Crystal  Space group  System  Theory  Remark  Result
Au2ScAl  Fm-3m  -  RPBE + Boltzmann transport  the same calculation in r2SCAN missed its lab check; the phonons aren't converged; the lattice has imaginary phonons at 295 K in one or more functionals; the mean free path is too short for Boltzmann transport to be reliable  phonon-limited resistivity at 295 K 33.4 μΩ cm; phonon-limited resistivity at 373 K 41.8 μΩ cm; phonon-limited resistivity at 673 K 71.4 μΩ cm
amorphous indium-gallium oxide (1:1 In:Ga)  -  In atom (bonded to 5 O and 1 H; to 5 O without the defect; 1.98 Å from the defect) at interstitial H (charge -1; as H on metal; nearest metals Ga at 1.7 Å, In at 2.0 Å, Ga at 3.3 Å, In at 3.3 Å and In at 3.4 Å)  LAK on r2SCAN geometries  such values missed their lab check, which had only other elements; a learned potential made the glass; usually not the lowest form at this charge  quadrupole coupling C_Q of ¹¹⁵In -210 MHz
Pca2_1 HfO2 (011) slab in vacuum (8 cation layers)  -  polar along c, each face carrying 1 × 2 Cl in place of 1 O per 37 Å²  PBEsol on r2SCAN+rVV10 geometries  not checked against measurements; includes the effect of the field from its faces' net charge; it may have no barrier to the lower form; rough, as the bare film leaves this phase; only metastable  energy change from the bare film (per O replaced by 2 Cl, taking up HCl and giving off H2O, negative if favorable) -1.300 eV
gaseous SbO2F  -  name: fluorodioxoantimony  ωB97M-V without VV10//ωB97X-D3(BJ)  -  dipole moment 0.04 D
reduced-density amorphous InGaZnO4 (ρ = 5.24 g cm⁻³)  -  O atom (bonded to 2 In and 1 Ga at 1.84 to 2.14 Å), pristine structure from quench run 7  LAK on r2SCAN geometries  such values missed their lab check; a learned potential made the glass  quadrupole coupling C_Q of ¹⁷O 4.65 MHz
Mo(110) (clean surface)  -  C atom (in C4H12N2Sn; bonded to 3 H and N; one of 4 alike) of reacted Sn(NMe2)4 (split into C4H12N2Sn (on Mo) and 2 × C2H6N (on Mo)), at a coverage of 0.89/nm²  r2SCAN ΔSCF on r2SCAN+rVV10 geometries  its lab check passed, but had no case like this; other products may be lower; the hole is probably overscreened in this small cell; a charge-transfer final state, so the main line may lie higher  core-level C 1s binding energy (from the Fermi level, calibrated to one measured line) 286.13 eV
hydrogenated amorphous silicon, with 10% H (modelled as H12Si108)  -  reaction Si-H + HF → Si-F + H2 of one molecule with one Si-H bond, at one 1.5 Å bond picked as typical, with the attacked Si bonded to H at 1.50, Si at 2.35, Si at 2.36 and Si at 2.36 Å, and the leaving H to 1 Si  r2SCAN+rVV10  not checked against measurements; a learned potential made the glass; some cells of the glass have a lower form  energy of the molecule beside the bond before it reacts (relative to the free gas and the empty glass) -0.23 eV
amorphous 2:1:1 indium-gallium-zinc oxide  -  In atom (bonded to 5 O; 3.88 Å from the defect) at an O vacancy (charge 0; the missing O was bonded to 3 In and 1 Ga; nearest metals In at 1.5 Å, In at 1.9 Å, Ga at 2.4 Å, In at 2.8 Å and Zn at 3.2 Å)  DFT-r2SCAN  not checked against measurements; a learned potential made the glass; includes a lasting rearrangement of the glass; with the core hole its sign may differ  initial-state In 1s binding-energy shift (relative to its element's mean in the defect-free film) 0.46 eV; initial-state In 1s binding-energy shift (relative to the same atom without the defect) 0.33 eV
tetragonal SrTiO3  I4/mcm  vacancy of Ti, charge -1, spin 1/2, about C1 symmetry, nucleus: O with 1 O at 1.32 Å, 1 Ti at 2.39 Å and 4 Sr at 2.74 to 2.84 Å, 1.32 Å from the atom with the most spin  DFT-HSE06  this charge is never the stable one; the state is in doubt; some of the distortion may be the host's own  isotropic ¹⁷O hyperfine coupling a -40.3 MHz; axial ¹⁷O hyperfine coupling b (A∥ = a + 2b) -75.6 MHz; net spin on the atom (in its Voronoi cell) 0.429 electrons; net s spin on the atom (in its PAW sphere) 0.008 electrons; net p spin on the atom (in its PAW sphere) 0.353 electrons
unmodified anatase TiO2(001)  -  etch step CHF3(g) → CF2 (near the surface, with no covalent bond to it) + F (on 1 Ti) + H (on 1 O) (CHF3 breaking its C-F bond), in-plane supercell area: 1.28 nm2  r2SCAN+rVV10  not checked against measurements  adsorption energy before reaction (negative if bound) -0.59 eV; reaction energy (from the separated reactants to the product) -0.10 eV
gaseous Zn(OiPr)  -  name: isopropoxozinc  PBE0-D3(BJ)//ωB97X-D3(BJ)  not checked against measurements  vertical ionization energy 8.17 eV; vertical electron affinity 1.35 eV; adiabatic electron affinity 1.63 eV; anion vertical detachment energy 1.87 eV
gas-phase formation of Al(SiH3)F2 and SiH3F from AlF3 and Si2H6 by silylation  -  -  transition-state theory with Eckart tunneling on PW6B95-D3(BJ)//ωB97X-D3(BJ)  not checked against measurements  log10 of the rate constant in cm³ molecule⁻¹ s⁻¹ (100 °C, high-pressure limit) -23.2; log10 of the rate constant in cm³ molecule⁻¹ s⁻¹ (200 °C, high-pressure limit) -21.2; log10 of the rate constant in cm³ molecule⁻¹ s⁻¹ (300 °C, high-pressure limit) -19.9; log10 of the rate constant in cm³ molecule⁻¹ s⁻¹ (400 °C, high-pressure limit) -18.9
CF2 adsorbed on hydroxylated α-cristobalite SiO2(101) with 4.9 single Si–OH groups per nm²  -  non-dissociative adsorption, θ = 0.61 nm⁻²  r2SCAN+rVV10  at best metastable, as a reacted form is lower in r2SCAN+rVV10  net Bader charge on the adsorbate 0.04 e; vacuum level shift on adsorption -0.23 eV
aqueous GeH3-SiH3 + OH⁻ reaction (Ge–Si cleavage, SiGe cluster model)  -  with 3 extra water molecules treated explicitly, 1 mol L⁻¹ etchant, direct pathway involving no adduct  DLPNO-CCSD(T)/CBS//B3LYP-D4 plus ωB97M-V/SMD solvation  this method missed its lab check; ωB97M-V's barriers for Ge and SiGe are far above those from measured etch rates  Gibbs energy barrier at 25 °C (largest rise from the reactants or any minimum reached first) 123.3 kJ/mol; log10 of the Eyring rate per bond in s⁻¹ (25 °C, 1 mol/L of etchant) -8.8
wurtzite AlN  P63mc  interstitial Al, charge +3, atom: N with 5 Al at 1.87 to 2.15 Å, 2.1 Å from the defect  PBEsol ΔSCF on r2SCAN geometries  such values missed their lab check  core-level N 1s binding-energy shift (relative to the perfect crystal) 2.22 eV
β-Si3N4(0001) with 6.0 F and 6.0 NH per nm²  -  reaction Si* + F* + Hacac(g) → Si(acac)* + HF(g) at a top Si atom (originally bonded to 3 N and 1 F), 1.50 nm² cell  ωB97M-V//r2SCAN+rVV10  not checked against measurements  reaction energy of the ligand's uptake 0.41 eV
polar orthorhombic (Pca21) Hf0.5Zr0.5O2 with Ca on 9.38% of the cation sites and compensating vacancies on 4.69% of the O sites  -  stress-free, one quasi-random Zr15Hf14Ca3O61 cell, uniform polarization reversal with oxygen crossing the cation planes, through Pbcm  r2SCAN+rVV10  not checked against measurements; a more distorted form of the stress-free polar phase is lower  switching barrier 129.1 meV per formula unit; energy of the reversed state relative to the start, with the dopants left in place -10.4 meV per formula unit; spontaneous polarization (half the charge switched along c) 73.2 μC/cm²
copper  Fm-3m  substitutional Al-Cl pair (both on Cu sites), 108-site supercell, pair separation 4.46 Å, lattice-site separation 4.37 Å, 2 common host neighbors  DFT-r2SCAN  this method missed its lab check on indium's pairs in Cu and Ag  binding energy (positive if they attract) -0.020 eV
amorphous 5:1:6 indium-gallium-zinc oxide  -  O atom (bonded to 2 In and 2 Zn; 2.76 Å from the defect) at an O vacancy holding two H (charge +2; as one H on metal and a hydroxyl; the missing O was bonded to 1 In, 1 Ga and 1 Zn; nearest metals Zn at 1.7 Å, Ga at 2.0 Å, In at 2.8 Å, Zn at 3.3 Å and Zn at 3.3 Å)  HSE06 on r2SCAN geometries  such values missed their lab check; a learned potential made the glass  quadrupole coupling C_Q of ¹⁷O 2.15 MHz
adsorbed SiH2Cl2 on fluorinated bixbyite-phase In2O3(111) with a bridging F density of 3.4 nm⁻²  -  coverage 0.56 per nm², reacted: split into SiH2Cl (on O) and Cl (on In), 1 Si-Cl bond opened  rev-vdW-DF2//r2SCAN+rVV10  not checked against measurements; other products may be lower  reactive adsorption energy from the gas (negative if exothermic) -1.50 eV
splitting of adsorbed NH into hydrogen and nitrogen adatoms on the HfN(100) face with a mixed hafnium and nitrogen termination  -  -  optB88-vdW//rev-vdW-DF2  not checked against measurements; the program warned about an electronic state  reaction energy (each species adsorbed separately) 0.86 eV
hcp Co  P63/mmc  Mn on Co's site  RPBE  this method missed its lab check  change in formation energy at a hydrostatic volume change of -1.5% 7 meV; change in formation energy at a hydrostatic volume change of +1.5% -11 meV; change in formation energy at -2% biaxial strain in the (001) plane 43 meV; change in formation energy at +2% biaxial strain in the (001) plane -71 meV; change in formation energy at -1% strain under uniaxial stress along [100] 8 meV; change in formation energy at +1% strain under uniaxial stress along [100] -8 meV
Li2CuP  P63/mmc  r2SCAN structure  LAK  -  mean Fermi velocity 5.70 ×10⁵ m/s
dimerized Si0.5Ge0.5(100) (2×1) with one Cl adsorbed on every dimer atom  -  recoil ejection of GeCl from the surface, kick along the outward normal to the group GeCl as a whole, which has 2 Ge-Ge and 1 Ge-Si bonds to the surface and whose Ge lies 2.05 Å below the highest atom, 1.22 nm² cell at 0 K, one trajectory after a recoil of 7.011 eV  r2SCAN molecular dynamics  -  largest displacement in the slab (as the GeCl comes clear) 1.32 Å
rutile TiO2 with 2 La for Ti and 1 O vacancy in 8 formula units  -  lowest arrangement found, (110) film at -2% biaxial strain, space group P1, the ideal rutile cell's axes a ≤ b, single domain at 0 K and fixed strain  r2SCAN+rVV10 with PBEsol's Born charges and ε∞  this method missed its lab check; the rutile cell is probably only metastable; the rutile cell is partly reconstructed; for one orientation of the dopants; undoped rutile TiO2 comes out much too soft  permittivity between fields of ±1 MV/cm (normal to the film) 13.6; polarization induced by 1 MV/cm (normal to the film, in the stiffer sense) 1.11 μC/cm²; energy density stored at 1 MV/cm (normal to the film, in the stiffer sense) 0.55 J/cm³
zinc blende gallium arsenide  -  silicon incorporated on the gallium sublattice, charge +1, Td symmetry, local vibrational mode: the only one, 3-fold degenerate  DFT-r2SCAN  -  harmonic wavenumber 374 cm-1; harmonic wavenumber (64-site cell, one k-point) 377 cm-1; harmonic wavenumber (³⁰Si in place of ²⁸Si at the defect's Si) 364 cm-1
the reaction Rh(acac)(CO)2(g) + 6 H2O(g) → Rh(s) + 3 CO2(g) + 4 CO(g) + 19/2 H2(g)  -  acac: acetylacetonate  ωB97M(2) with measured sublimation enthalpies  the same calculation in ωB97M-V missed its lab check  reaction enthalpy at 298 K 5.11 eV
homogeneous gas reaction in which RhCl(PF3)2 and SiH2Cl2 swap ligands to yield RhH(PF3)2 and SiHCl3  -  -  transition-state theory with Eckart tunneling on PBE0-D3(BJ)//ωB97X-D3(BJ)  not checked against measurements; overstated, as the saddle lies below the reactants  log10 of the rate constant in cm³ molecule⁻¹ s⁻¹ (100 °C, high-pressure limit) -10.0; log10 of the rate constant in cm³ molecule⁻¹ s⁻¹ (200 °C, high-pressure limit) -10.3; log10 of the rate constant in cm³ molecule⁻¹ s⁻¹ (300 °C, high-pressure limit) -11.1; log10 of the rate constant in cm³ molecule⁻¹ s⁻¹ (400 °C, high-pressure limit) -11.8
initially bare TiN(111), ending in Ti, after replacing 3.2 N per nm² by 3 Cl each  -  in-plane supercell area: 0.93 nm2  rev-vdW-DF2//r2SCAN+rVV10  its electronic state is in doubt; r2SCAN+rVV10's magnetism here may be an artefact  work function 4.30 eV; change in work function from the unmodified surface -0.40 eV
the gas-phase addition OsO4 + CH4 → OsO2(CH3O)(OH)  -  -  transition-state theory with Eckart tunneling on ωB97M-V//ωB97X-D3(BJ)  not checked against measurements; may be far slower at low pressure  log10 of the rate constant in cm³ molecule⁻¹ s⁻¹ (100 °C, high-pressure limit) -37.1; log10 of the rate constant in cm³ molecule⁻¹ s⁻¹ (200 °C, high-pressure limit) -32.0; log10 of the rate constant in cm³ molecule⁻¹ s⁻¹ (300 °C, high-pressure limit) -28.5; log10 of the rate constant in cm³ molecule⁻¹ s⁻¹ (400 °C, high-pressure limit) -26.0
zirconium nitride  Fm-3m  freestanding 0.66 nm thick membrane with (111) surface orientation, made, 5 atomic layers, Zr-terminated on both sides, T = 300 K, transport along [10-1]  PBEsol on rescaled r2SCAN geometries  not checked against measurements  ballistic conductance per width (Fermi level shifted by -0.2 eV) 8.25 G₀/nm; ballistic conductance per width (Fermi level shifted by -0.1 eV) 7.96 G₀/nm; ballistic conductance per width (Fermi level shifted by +0.1 eV) 3.96 G₀/nm; ballistic conductance per width (Fermi level shifted by +0.2 eV) 5.54 G₀/nm
an isolated pair of neutral Be and Nb atoms  -  lowest electronic state found, head-on collision, by centre-of-mass energy  scalar-relativistic ωB97M-V  not checked against measurements  distance of closest approach (at 1000 eV) 0.3512 Å; distance of closest approach (at 3000 eV) 0.2084 Å